Calculated properties

CuAlSeS in Cc by r2SCAN meta-GGA => r2SCAN Boltzmann-transport lattice thermal conductivity κl along the best-conducting direction at room temperature 6.46 W/(m·K)
hexagonal Li8SiO6 (octalithium silicate) in P63cm, #185 by r2SCAN meta-GGA => r2SCAN Boltzmann-transport lattice thermal conductivity κl along the best-conducting direction at room temperature 9.06 W/(m·K)
monoclinic La(CN2)Cl in P21/m, #11 by r2SCAN meta-GGA => r2SCAN Boltzmann-transport lattice thermal conductivity κl along the best-conducting direction at room temperature 4.24 W/(m·K)
SnSi2O6 in C2/c by r2SCAN meta-GGA => r2SCAN Boltzmann-transport lattice thermal conductivity κl along the best-conducting direction at room temperature 16.31 W/(m·K)
β-NaFeO2-type cadmium germanium nitride by r2SCAN meta-GGA => r2SCAN Boltzmann-transport lattice thermal conductivity κl along the best-conducting direction at room temperature 27.50 W/(m·K)
wurtzite magnesium sulfide by r2SCAN meta-GGA => r2SCAN Boltzmann-transport lattice thermal conductivity κl along the best-conducting direction at room temperature 42.24 W/(m·K)
Sr3SbBO3 in P63/mmc by r2SCAN meta-GGA => r2SCAN Boltzmann-transport lattice thermal conductivity κl along the best-conducting direction at room temperature 2.98 W/(m·K)
thiospinel ZnCo2S4 by r2SCAN meta-GGA => r2SCAN Boltzmann-transport lattice thermal conductivity κl along the best-conducting direction at room temperature 27.50 W/(m·K)
zinc-blende ZnTe by r2SCAN meta-GGA => r2SCAN Boltzmann-transport lattice thermal conductivity κl along the best-conducting direction at room temperature 18.97 W/(m·K), lattice thermal conductivity enhancement on isotopic purification at room temperature (r2SCAN) 4.2 %
TlLaSe2 in R-3m by r2SCAN+rVV10 => r2SCAN Boltzmann-transport lattice thermal conductivity κl along the best-conducting direction at room temperature 1.51 W/(m·K)
orthorhombic Cs2Pt3Se4 in Fmmm, #69 by r2SCAN meta-GGA => r2SCAN Boltzmann-transport lattice thermal conductivity κl along the best-conducting direction at room temperature 2.74 W/(m·K)
monoclinic lithium metatitanate by r2SCAN meta-GGA => r2SCAN Boltzmann-transport lattice thermal conductivity κl along the best-conducting direction at room temperature 3.48 W/(m·K)
tetragonal Al2GeS in I-42d, #122, temperature: 300, grain: 20 by r2SCAN+rVV10 => r2SCAN Boltzmann-transport lattice thermal conductivity κl along the best-conducting direction at room temperature 17.98 W/(m·K), mean κ_lat at room temperature with no phonon–isotope scattering (r2SCAN phonon BTE) 18.39 W/(m·K), fractional four-phonon contribution to the inverse lifetime of heat-carrying phonons at room temperature from Boltzmann transport theory at the r2SCAN level 7.4 %, κ-weighted median phonon MFP (r2SCAN, BTE, 300 K) 165.7 nm, κL along a at room temperature (BTE, r2SCAN) 17.45 W/(m·K), BTE-calculated b-direction phonon thermal conductivity κph at room temperature in r2SCAN 17.45 W/(m·K)
tetragonal MgCdSn2P4 in I-4, #82 by r2SCAN meta-GGA => r2SCAN Boltzmann-transport lattice thermal conductivity κl along the best-conducting direction at room temperature 15.57 W/(m·K)
orthorhombic Sc2HfN3 in Immm, #71, temperature: 300 by r2SCAN meta-GGA (remark: without scattering by electrons; metallic, and in good metals electrons carry most of the heat; the lattice part leaves out scattering by electrons, so may be too high) => r2SCAN Boltzmann-transport lattice thermal conductivity κl along the best-conducting direction at room temperature 31.35 W/(m·K), mean κ_lat at room temperature with no phonon–isotope scattering (r2SCAN phonon BTE) 25.25 W/(m·K), κL along a at room temperature (BTE, r2SCAN) 31.35 W/(m·K), BTE-calculated b-direction phonon thermal conductivity κph at room temperature in r2SCAN 21.01 W/(m·K), phonon thermal conductivity along the c axis at room temperature from r2SCAN Boltzmann transport calculations 22.36 W/(m·K)
K2Te3 in Pnma by r2SCAN+rVV10 => r2SCAN Boltzmann-transport lattice thermal conductivity κl along the best-conducting direction at room temperature 0.56 W/(m·K)
Ag2PdO2 in Immm by r2SCAN meta-GGA => r2SCAN Boltzmann-transport lattice thermal conductivity κl along the best-conducting direction at room temperature 9.39 W/(m·K)
cubic Co4MnS8 in F-43m, #216, temperature: 300 by r2SCAN meta-GGA (remark: without scattering by electrons or spins; metallic, and in good metals electrons carry most of the heat; the lattice part leaves out scattering by electrons, so may be too high) => r2SCAN Boltzmann-transport lattice thermal conductivity κl along the best-conducting direction at room temperature 13.56 W/(m·K), mean κ_lat at room temperature with no phonon–isotope scattering (r2SCAN phonon BTE) 13.61 W/(m·K), κL along a at room temperature (BTE, r2SCAN) 13.56 W/(m·K), BTE-calculated b-direction phonon thermal conductivity κph at room temperature in r2SCAN 13.56 W/(m·K), phonon thermal conductivity along the c axis at room temperature from r2SCAN Boltzmann transport calculations 13.56 W/(m·K)
SrNb2O6 in P21/c by r2SCAN meta-GGA => r2SCAN Boltzmann-transport lattice thermal conductivity κl along the best-conducting direction at room temperature 5.08 W/(m·K)
orthorhombic AgZnGaTe3 in C2221, #20, temperature: 300, grain: 20 by r2SCAN+rVV10 => r2SCAN Boltzmann-transport lattice thermal conductivity κl along the best-conducting direction at room temperature 2.87 W/(m·K), mean κ_lat at room temperature with no phonon–isotope scattering (r2SCAN phonon BTE) 2.64 W/(m·K), fractional four-phonon contribution to the inverse lifetime of heat-carrying phonons at room temperature from Boltzmann transport theory at the r2SCAN level 22.1 %, κ-weighted median phonon MFP (r2SCAN, BTE, 300 K) 72.5 nm, κL along a at room temperature (BTE, r2SCAN) 2.87 W/(m·K), BTE-calculated b-direction phonon thermal conductivity κph at room temperature in r2SCAN 2.16 W/(m·K)
stannite CuZn2InS4 in I-42m by r2SCAN+rVV10 => r2SCAN Boltzmann-transport lattice thermal conductivity κl along the best-conducting direction at room temperature 14.37 W/(m·K)
rhombohedral ZnIn2SnO6 in R3, #146 by r2SCAN meta-GGA => r2SCAN Boltzmann-transport lattice thermal conductivity κl along the best-conducting direction at room temperature 7.10 W/(m·K)
wolframite-type scandium niobate in P2/c, #13 by r2SCAN meta-GGA => r2SCAN Boltzmann-transport lattice thermal conductivity κl along the best-conducting direction at room temperature 10.46 W/(m·K)
tetragonal AgZnInTe3 in I-42d, #122, temperature: 300 by r2SCAN meta-GGA => r2SCAN Boltzmann-transport lattice thermal conductivity κl along the best-conducting direction at room temperature 2.49 W/(m·K), mean κ_lat at room temperature with no phonon–isotope scattering (r2SCAN phonon BTE) 2.34 W/(m·K), fractional four-phonon contribution to the inverse lifetime of heat-carrying phonons at room temperature from Boltzmann transport theory at the r2SCAN level 20.8 %, κ-weighted median phonon MFP (r2SCAN, BTE, 300 K) 116.0 nm, κL along a at room temperature (BTE, r2SCAN) 2.49 W/(m·K), BTE-calculated b-direction phonon thermal conductivity κph at room temperature in r2SCAN 2.49 W/(m·K)
periclase (magnesium oxide) by r2SCAN meta-GGA => r2SCAN Boltzmann-transport lattice thermal conductivity κl along the best-conducting direction at room temperature 58.16 W/(m·K), lattice thermal conductivity enhancement on isotopic purification at room temperature (r2SCAN) 14.12 %
tetragonal LiCuGa2Te4 in I-4, #82 by r2SCAN+rVV10 => r2SCAN Boltzmann-transport lattice thermal conductivity κl along the best-conducting direction at room temperature 7.90 W/(m·K)
rhombohedral Cu3VTe3Se in R3m, #160 by r2SCAN meta-GGA => r2SCAN Boltzmann-transport lattice thermal conductivity κl along the best-conducting direction at room temperature 6.14 W/(m·K)
monoclinic TbSBr in P21/c, #14 by r2SCAN+rVV10 => r2SCAN Boltzmann-transport lattice thermal conductivity κl along the best-conducting direction at room temperature 2.73 W/(m·K)
cubic Al4Bi3As in P-43m, #215 by r2SCAN+rVV10 => r2SCAN Boltzmann-transport lattice thermal conductivity κl along the best-conducting direction at room temperature 17.81 W/(m·K)
tetragonal HgGa4As4S in I-4, #82, temperature: 300, grain: 20 by r2SCAN+rVV10 => r2SCAN Boltzmann-transport lattice thermal conductivity κl along the best-conducting direction at room temperature 4.28 W/(m·K), mean κ_lat at room temperature with no phonon–isotope scattering (r2SCAN phonon BTE) 4.06 W/(m·K), fractional four-phonon contribution to the inverse lifetime of heat-carrying phonons at room temperature from Boltzmann transport theory at the r2SCAN level 14.5 %, κ-weighted median phonon MFP (r2SCAN, BTE, 300 K) 127.8 nm, κL along a at room temperature (BTE, r2SCAN) 3.91 W/(m·K), BTE-calculated b-direction phonon thermal conductivity κph at room temperature in r2SCAN 3.91 W/(m·K)
tetragonal MgZn2BeO4 in I-42m, #121 by r2SCAN meta-GGA => r2SCAN Boltzmann-transport lattice thermal conductivity κl along the best-conducting direction at room temperature 30.17 W/(m·K)
tetragonal YAgTe2 in P-421m, #113 by r2SCAN+rVV10 => r2SCAN Boltzmann-transport lattice thermal conductivity κl along the best-conducting direction at room temperature 1.13 W/(m·K)